Simulation summary

1. S substituting for Sc at the Σ3 (112)[1-10] symmetric tilt grain boundary in L12 Al3Sc, substituting for Sc 0.5 Å from the boundary plane, one solute atom per 1.64 nm²: r2SCAN meta-GGA (remark: not checked against measurements; the solute relaxes over 1 Å off that site) solute binding energy relative to a substitutional site in bulk Al3Sc, negative if bound -1.80 eV